* amorphous In-Ga oxide (In:Ga = 1:2), Ga atom (with a share of the trapped electrons; neighbours O at 1.78, 1.93 and 1.94 Å; nearest metal Ga at 2.39 Å; 2.5 Å from the defect) at an O vacancy holding one H (charge -1; as H on metal; the missing O was bonded to 3 Ga; nearest metals Ga at 1.9 Å, Ga at 2.2 Å, Ga at 2.5 Å, Ga at 2.5 Å and Ga at 2.9 Å): HSE06 ΔSCF on r²SCAN geometries (remark: not checked against measurements; a learned potential made the glass; metals trap two of the electrons, and in HSE06 such forms are almost never as stable as charge +1; includes a lasting rearrangement of the glass; without the cell's charged background, about 0.2 eV higher per unit of positive charge) Ga 2p binding energy relative to the average for gallium in the defect-free film -0.87 eV
* orthorhombic C1 N4 Si2 (Aea2, #41), substitutional Zn on the C site (Zn_C): HSE06 photoluminescence linewidth at 300 K for recombination of a valence-band hole with the defect in charge state -2 0.68 eV
* Ru(0001) with 1 ML of H in fcc sites, surface Ru atom (bonded to 3 H and 9 Ru, and to B of the adsorbate; 0.1 Å above the adsorbate-free surface's top heavy atom; one of 3 alike) beside intact adsorbed BH3, coverage 0.99 per nm²: r²SCAN ΔSCF on r²SCAN+rVV10 geometries (remark: its lab check passed, but had no case like this; a bond of the surface opens) binding energy of the Ru 3d5/2 photoemission line (zero at the Fermi level, calibrated using one measured line) 280.07 eV, Ru 3d5/2 chemical shift referenced to the substrate's own Ru 3d5/2 line 0.08 eV, Ru 3d5/2 initial-state shift vs. the substrate line 0.03 eV, final-state relaxation term in BE(Ru 3d5/2) − BE(substrate Ru 3d5/2) 0.05 eV
* ordered Hf0.5Zr0.5O2 (P-1, #2), substitutional Sr on the Zr site (Sr_Zr), an ordered alloy: HSE06 nearest-neighbor Sr-O distance (charge state +1) 2.25 Å, off-center displacement of Sr (charge state +1) 0.23 Å, nearest-neighbor Sr-O distance (charge state 0) 2.28 Å, off-center displacement of Sr (charge state 0) 0.19 Å, nearest-neighbor Sr-O distance (charge state -2) 2.27 Å, off-center displacement of Sr (charge state -2) 0.10 Å
* tetragonal PbTiO3, substitutional Ba on the Ti site (Ba_Ti): DD-RSH-CAM nearest-neighbor Ba-O distance (charge state 0) 2.47 Å, off-center displacement of Ba (charge state 0) 0.72 Å, nearest-neighbor Ba-O distance (charge state -2) 2.34 Å, off-center displacement of Ba (charge state -2) 0.33 Å
* initially bare CoSi2(111), ending in a Si-Co-Si trilayer, after adsorbing 3.6 S per nm², reaction 1/2 S2(g) → S(surface), 1.10 nm² cell: rev-vdW-DF2//r²SCAN+rVV10 (remark: not checked against measurements; a rebuilt layer, which a real surface needn't reach) average ΔE of reaction over the coverage range from zero to the present coverage -1.93 eV, mean energy change of the reaction on going from 0.9 nm⁻² to this coverage -1.95 eV
* Co deposition on an Co(0001) substrate by thermal ALD with sequential exposures to Co(CH2CHCH2)(CO)3 and then H2O2, doses: 10 Pa for 2 s then 100 Pa for 10 s, with 5 s purges: a mean-field microkinetic model on rev-vdW-DF2 (worse than guessing on published processes) (remark: this model missed its lab check; may miss an oxide, with no Hubbard U; the model has no sink for the precursor's carbon, so any that stays limits growth; saturation is unsure, as dense layers rebuild the surface; no growth of Co, with solid C favoured; that may be false, as this functional puts deposition too far uphill) net per-cycle Co growth at 100 °C 0.00 atoms/nm²
* ScAl7N8 (Cm), interstitial P, an ordered alloy, with the pure elements as reservoirs: rev-vdW-DF2 with HSE06 band edges (remark: a lower state may be missing; not checked against measurements) defect formation enthalpy with the Fermi energy at midgap 5.89 eV, most stable charge state with the Fermi level at midgap 0.00 e
* cubic As1 B1 (F-43m, #216), in shear on (110) along [001], other stresses relaxed: PBEsol τ_true(γ = 1.4%) 2.10 GPa, τ_true(γ = 3.5%) 5.26 GPa, τ_true(γ = 7%) 10.5 GPa, τ_true(γ = 10.5%) 15.6 GPa, τ_true(γ = 14%) 20.5 GPa, τ_true(γ = 17.5%) 24.9 GPa
* a-Ga-Zn-O (cation ratio Ga:Zn = 2:1), Ga atom (bonded to 4 O; to 5 O without the defect; 2.16 Å from the defect) at an O vacancy (charge 0; the missing O was bonded to 3 Ga; nearest metals Ga at 1.4 Å, Ga at 2.2 Å, Ga at 2.8 Å, Zn at 3.3 Å and Ga at 3.3 Å): LAK on r²SCAN geometries (remark: such values missed their lab check; a learned potential made the glass) ⁷¹Ga quadrupolar coupling constant C_Q 9.2 MHz
* O-site F dopant in amorphous InGaZnO (In/Ga/Zn = 10/1/1), mean over sites: HISS (remark: a learned potential made the glass; not checked against measurements; the sites that gave a value needn't be typical; some of the neutral vacancies are shallow in r2SCAN, and may ionise in a larger cell) Fermi level, counted upwards from the conduction band minimum, at which the ion takes two electrons and parts into a neutral O vacancy and a distant ion (charge +1) 0.61 eV
* monoclinic ZrO2 (P21/c, #14), Zr self-interstitial (Zr_i), net spin 0 μB at charge 0 and 1 μB at charge -1, in a metastable form at charge 0: HSE06 generalized coordinate change ΔQ, charge states 0/-1 7.36 amu^½ Å, largest single-atom relaxation between charge states 0 and -1 0.65 Å
* reactant-side complex (gas-phase protolysis, RuClF(CO)3 + HF → RuF2(CO)3 + HCl), singlet: ωB97M-V//ωB97X-D3(BJ) (remark: not checked against measurements) enthalpy at 298 K with respect to the infinitely separated reactants -92.6 kJ/mol
* rutile SnO2, Re on Sn's site, charge +2, spin 1/2, about D2h symmetry, nucleus: Sn with 6 O at 2.04 to 2.17 Å, 3.76 Å from the atom with the most spin, mean of 4 alike: PBEsol on HSE06 geometries integrated spin magnetization in the atom's Voronoi volume 0.004 electrons
* OH-terminated 4H-SiC(0001) (one OH per surface Si), reaction O-H* + Ti(NMe2)4 → O-Ti(NMe2)3* + HNMe2 (first ligand exchange), 0.98 nm² cell: ωB97M-V//r²SCAN+rVV10 (remark: not checked against measurements; includes a rearrangement after desorption; on the hexagonally stacked one of this polytype's two terraces) energy of desorption of the gaseous product -0.29 eV
* aqueous-phase reaction between S(O)2(OH)(OOH) and SiH2(OH)(AsH2) forming H2SO4 and SiH2(OH)(OAsH2), undissociated molecules at 1 mol/L in pure water, no explicit solvent: ωB97M-V/C-PCM//B3LYP-D4 (remark: checked against only a few measurements) ΔG_rxn at 25 °C -402.5 kJ/mol